optB88-vdW//r2SCAN+rVV10 predicts that the reaction [I]* + Hf(NMe2)4 → NMe2* + [I]Hf(NMe2)3 (Hf(NMe2)4 = tetrakis(dimethylamido)hafnium) at a full inhibitor layer of iodoethane (bound by EtI → C2H4* + I* + ½ H2; 2.7 per nm²) on clean tungsten (110) surface (supercell area of 1.48 nm²) (remark: not checked against measurements; an unconfirmed saddle) has an apparent activation energy relative to the separated reactants of 0.73 eV and an activation barrier relative to the adsorbed state of 1.68 eV.
HSE06-D3(BJ)//r2SCAN+rVV10 predicts that the reaction O-H* + MoCl5 → O-MoCl4* + HCl at a full inhibitor layer of acetic acid (bound by AcOH + OH* → C2H3O2* + H2O; 3.4 per nm²) on amorphous SiO2 with 4.1 OH/nm² (supercell area of 1.45 nm²) (remark: not checked against measurements; one patch of a glass that a learned potential made; the slab has a lower form) has an apparent activation energy relative to the separated reactants of 1.42 eV, an activation barrier relative to the adsorbed state of 2.59 eV, a ΔE‡ shift of the TS level by the inhibitor (inhibited − uninhibited, best site on each) of 1.93 eV, an energy of the adsorbed products relative to the separated reactants of -0.03 eV and a reaction energy from the separated reactants to the separated products of 0.48 eV.
rev-vdW-DF2//r2SCAN+rVV10 predicts that the reaction O-[C4H12NSi]* + MoF6 → O-MoF5* + [C4H12NSi]F at a full inhibitor layer of bis(dimethylamino)dimethylsilane (bound by SiMe2(NMe2)2 + H* → SiC4H12N* + C2H7N; 1.8 per nm²) on amorphous Al2O3 with 7.2 OH/nm² (supercell area of 1.11 nm²) (remark: not checked against measurements; an unconfirmed saddle; one patch of a glass that a learned potential made; the slab has a lower form) has an apparent activation energy relative to the separated reactants of 0.24 eV.
r2SCAN+rVV10 predicts that the reaction Ru(chd)(CO)3 → C9H7O3Ru* + H* (by C-H scission, on the surface's metal atoms; Ru(chd)(CO)3 = tricarbonyl(1,3-cyclohexadiene)ruthenium) at a full inhibitor layer of butanethiol (bound by BuSH → C4H9S* + ½ H2; 5.6 per nm²) on clean TiN(100) (supercell area of 1.78 nm²) (remark: not checked against measurements; from a constrained structure, not a true saddle; the inhibitors move aside, over an unknown barrier; the reference layer relaxed to a lower form) has an apparent activation energy relative to the separated reactants of 5.10 eV and a ΔE‡ shift of the TS level by the inhibitor (inhibited − uninhibited, best site on each) of 5.45 eV.
r2SCAN+rVV10 gives the reaction Ru(dmbd)(CO)3 → C9H9O3Ru* + H* (by C-H scission; Ru(dmbd)(CO)3 = tricarbonyl(2,3-dimethylbutadiene)ruthenium) at a full inhibitor layer of 3-hexyne (bound by hexyne → C6H9* + ½ H2; 3.2 per nm²), less one molecule per cell, on clean ruthenium (0001) surface (supercell area of 1.57 nm²) (remark: not checked against measurements) an apparent activation energy relative to the separated reactants of 0.73 eV, an activation barrier relative to the adsorbed state of 1.28 eV and a ΔE‡ shift of the TS level by the inhibitor (inhibited − uninhibited, best site on each) of 4.59 eV.
optB88-vdW//r2SCAN+rVV10 predicts that the reaction Hf(NMe2)4 → HfC8H24N4(H)* (in which the surface's O-H bond parts, with what it took from the surface in brackets; Hf(NMe2)4 = tetrakis(dimethylamido)hafnium) at a full inhibitor layer of aniline (bound by aniline + OH* → C6H6N* + H2O; 4.2 per nm²) on amorphous HfO2 with 6.7 OH/nm² (supercell area of 1.19 nm²) (remark: not checked against measurements; one patch of a glass that a learned potential made) has an apparent activation energy relative to the separated reactants of 0.53 eV, an activation barrier relative to the adsorbed state of 1.50 eV and a ΔE‡ shift of the TS level by the inhibitor (inhibited − uninhibited, best site on each) of 2.80 eV.
r2SCAN+rVV10 predicts that the reaction Ru(EtCp)2 → C14H17Ru* + H* (by C-H scission; Ru(EtCp)2 = bis(ethylcyclopentadienyl)ruthenium) at a full inhibitor layer of (dimethylamino)trimethylsilane (bound by SiMe3(NMe2) → SiC5H14N* + ½ H2; 2.0 per nm²), less one molecule per cell, on clean cobalt (0001) surface (supercell area of 1.47 nm²) (remark: not checked against measurements; the top may be a constrained point on the way into the layer) has an apparent activation energy relative to the separated reactants of -0.12 eV, an activation barrier relative to the adsorbed state of 1.16 eV and a ΔE‡ shift of the TS level by the inhibitor (inhibited − uninhibited, best site on each) of 0.49 eV.
HSE06-D3(BJ)//r2SCAN+rVV10 predicts that the reaction [C6H5S]* + HfCl4 → Cl* + [C6H5S]HfCl3 at a full inhibitor layer of benzenethiol (bound by PhSH + NH2* → C6H5S* + NH3; 3.4 per nm²) on amorphous Si3N4 surface with 4.3 NH2 nm⁻² and 4.3 NH nm⁻² (supercell area of 1.16 nm²) (remark: not checked against measurements; its edge-sharing tetrahedra may be unusually reactive; one patch of a glass that a learned potential made; the slab has a lower form) has an apparent activation energy relative to the separated reactants of 1.60 eV, an activation barrier relative to the adsorbed state of 2.17 eV, an energy of the adsorbed products relative to the separated reactants of 0.17 eV and a reaction energy from the separated reactants to the separated products of 0.70 eV.
rev-vdW-DF2//r2SCAN+rVV10 gives the reaction [C5H4N]* + Hf(OtBu)4 → OtBu* + [C5H4N]Hf(OtBu)3* (Hf(OtBu)4 = tetrakis(tert-butoxo)hafnium) at a full inhibitor layer of pyridine (bound by pyridine → C5H4N* + ½ H2; 4.7 per nm²) on clean copper (111) surface (supercell area of 1.48 nm²) (remark: not checked against measurements; a surface atom is drawn up, over an unknown barrier; from a constrained structure, not a true saddle) an apparent activation energy relative to the separated reactants of 4.01 eV and an activation barrier relative to the adsorbed state of 4.74 eV.
rev-vdW-DF2 on r2SCAN+rVV10 geometries gives the reaction Si-N + NH3 → Si-NH2 + H-N of one molecule with one Si-N bond in SiOCN glass (H atomic fraction 11%, model stoichiometry Si40O40N18C10H14) (for cleavage of one typical 1.77 Å bond between the Si under attack (bound to 1 O, 2 N, 1 C) and the departing N (bound to 3 Si, at 107° and 122° to that bond)) (remark: barely checked against measurements; the glass is a bond-switching model; probably about 0.2 eV too low, to judge by coupled cluster on molecules; leaves out any barrier to the bond's final parting) a reaction barrier measured from the free molecule and the empty glass of 3.46 eV.
r2SCAN+rVV10 gives the etch step CH3F(g) → CH3 (on 3 Mo) + F (on 3 Mo) (CH3F breaking its C-F bond) on clean (110) surface of molybdenum (cell area 1.12 nm²) (remark: not checked against measurements) an ETS relative to the separated reactants of 0.41 eV and a reverse reaction barrier of 3.34 eV.
PBE0-D3(BJ) on r2SCAN+rVV10 geometries predicts that the reaction Si-H + HF → Si-F + H2 of one molecule with one Si-H bond in amorphous Si36N22C28H54 (SiCN:H, [H] = 39 at.%) (averaged over 3 representative bonds) (remark: barely checked against measurements; the glass is a bond-switching model; probably about 0.2 eV too low, to judge by coupled cluster on molecules) has a reaction barrier measured from the free molecule and the empty glass of 1.29 eV and a reaction barrier measured from the molecule's most stable state beside the bond of 1.63 eV.
PBE0-D3(BJ) on r2SCAN+rVV10 geometries gives the reaction Sr-O + H2O → Sr-OH + H-O of one molecule with one Sr-O bond in amorphous phase of SrTiO3 (at one 2.41 Å bond picked for a low product, with the attacked Sr bonded to 7 O, and the leaving O to 1 Ti and 3 Sr at angles of 98°, 112° and 116° to the bond) (remark: barely checked against measurements; a learned potential made the glass; other bonds change too; probably about 0.2 eV too low, to judge by coupled cluster on molecules; the search is unsure in glasses with a metal; the attacked bond doesn't fully break) a reaction barrier measured from the free molecule and the empty glass of -0.64 eV and a reaction barrier measured from the molecule's most stable state beside the bond of 0.59 eV.
optB88-vdW//r2SCAN+rVV10 predicts that the reaction N-H* + MoF6 → N-MoF5* + HF on a-Si2N2O with NH2, OH and NH surface densities of 1.7, 3.4 and 3.4 nm⁻² (supercell area of 1.18 nm²) (remark: r2SCAN+rVV10 missed its lab check on barriers; its edge-sharing tetrahedra may be unusually reactive; one patch of a glass that a learned potential made; the slab has a lower form) has an apparent activation energy relative to the separated reactants of -0.03 eV.
HSE06-D3(BJ)//r2SCAN+rVV10 gives the ligand transfer F* + Al(C2H5)3 → C2H5* + AlF(C2H5)2, which hands C2H5 to a top Ga atom (originally bonded to 3 F and 2 O) on fluorine-passivated β-Ga2O3(010) with 11.6 fluorine atoms per nm² (cell area 1.37 nm²) (remark: r2SCAN+rVV10 missed its lab check on barriers; the saddle may be that of another motion; the surface is metastable, as it has a lower form) an ETS relative to the separated reactants of -2.47 eV, a reverse barrier from the adsorbed products of 0.67 eV and an overall barrier including desorption (largest rise from any state to a later one) of 1.70 eV.
r2SCAN+rVV10 predicts that the reaction MoO2Cl2 → MoO2Cl* + Cl* at a full inhibitor layer of ethanol (bound by EtOH → C2H5O* + ½ H2; 4.2 per nm²) on clean platinum (111) surface (supercell area of 1.67 nm²) (remark: not checked against measurements; the inhibitors move aside, over an unknown barrier; the reference layer relaxed to a lower form; the top may be a constrained point on the way into the layer) has an apparent activation energy relative to the separated reactants of -0.18 eV and a ΔE‡ shift of the TS level by the inhibitor (inhibited − uninhibited, best site on each) of 1.41 eV.